Computed values

Formula	Symmetry	Case	experiment	Functional	Remark	Result
CSiTi3	Pnma	(001) face, slab thickness = 11.8 Å	-	HISS	-	density of states within about 0.2 eV of the Fermi level 0.486 states/eV per atom
IrV3	Fm-3m	neutral vanadium-site vacancy (next to 8 V), 32-atom simulation cell	-	r2SCAN-L	-	density of states within about 0.4 eV of the Fermi level 0.799 states/eV per atom
F6K3Zn	I4/m	barium substitutional on potassium (8-fold site), 1 of 9 replaced	-	PBEsol	-	substitution energy -5.63 eV
PdRh2Ru	P4/mmm	copper substitutional on ruthenium, 1 of 8 replaced	-	HSE06	-	density of states within about 0.4 eV of the Fermi level 0.853 states/eV per atom
InGa2Al4N7	R3m	neutral Al vacancy (site 4 of 4), 42-atom cell	-	HSE06	-	computed widest gap near the Fermi level 0.603 eV; computed gap between filled and empty levels 0.125 eV; net spin moment of the cell 3 μB; largest spin moment on one atom 0.589 μB
MoS4Zr	P-3m1	bromine substitutional on sulfur (site 4 of 4), 1 of 32 replaced	-	r2SCAN+rVV10	-	substitution energy 0.75 eV
InPd2Y2	P4/mbm	-	-	r2SCAN-L	-	computed band gap 0.00 eV
Ag3Al4	R3	neutral native aluminum interstitial, 28-atom simulation cell	-	r2SCAN	-	density of states within about 0.4 eV of the Fermi level 0.311 states/eV per atom
PdNiIn3	P-3m1	(11-20) surface, 4.4 Å film	-	MACE-MPA-0 (machine-learned potential)	-	surface energy 0.75 J/m2
MgMn2O8	-	2D form	-	r2SCAN	-	electron affinity 6.63 eV
zirconium monosulfide	P4/nmm	titanium substitutional on zirconium, 1 of 16 replaced	-	MACE-MPA-0 (machine-learned potential)	-	substitution energy 0.44 eV
Al3C3Hf4Ta2	C2/c	-	-	HSE12	-	density of states within about 0.4 eV of the Fermi level 0.240 states/eV per atom
ordered In0.75Al0.25Sb	C2/m	(100) face, slab thickness = 14.0 Å	-	LDA	doubtful	density of states within about 0.2 eV of the Fermi level 0.417 states/eV per atom
Hf4SSe9Ta	P1	neutral selenium-site vacancy (site 8 of 9), 30-site supercell, all Δμ = 0 relative to the elemental phases	-	r2SCAN+D3(BJ)	-	defect formation energy 2.80 eV
ZrO2	Pca21	Pt substituting for Zr, 1 in 16	-	PBEsol	-	substitution energy 9.65 eV
D023 zirconium trialuminide	I4/mmm	(100) face, slab thickness = 4.0 Å	ZrAl3 (phase not stated): work function 3.31 eV (1400 K, approximate)	PBEsol	-	work function 4.01 eV
Au2Cu3	-	(001) film, about 15 Å thick, with Ag for the outermost Au	-	LDA	-	work function 4.42 eV
TeV2	P4/nmm	sulfur substitutional on tellurium, 1 of 8 replaced	-	HSE12	-	density of states within about 0.4 eV of the Fermi level 0.452 states/eV per atom
AgMgY2	P4/mmm	(110) face, slab thickness = 7.8 Å	-	HSE06	doubtful: it includes the strain energy of another functional's geometry	surface energy 1.05 J/m2
AgAu2Se4V	P-42m	-	-	TPSSh	doubtful: it includes the strain energy of another functional's geometry	energy of mixing from Au3VSe4 and Ag3VSe4 in the P-43m structure -1.897 meV/atom
TiTa4NbC6	Pmm2	Hf substituting for Ti, 1 in 4	-	r2SCAN	-	density of states within about 0.4 eV of the Fermi level 0.305 states/eV per atom
TlInSe	C2/m	(100) surface, 16.2 Å film	-	r2SCAN	-	density of states within about 0.2 eV of the Fermi level 0.097 states/eV per atom
AlCTi3	C2/m	gold substitutional on titanium, 1 of 21 replaced	-	PET-OMat-S (machine-learned potential)	-	substitution energy 2.08 eV
Au2Pd5Sb	I4/mmm	(100) face, slab thickness = 4.1 Å	-	r2SCAN	doubtful	density of states within about 0.2 eV of the Fermi level 0.523 states/eV per atom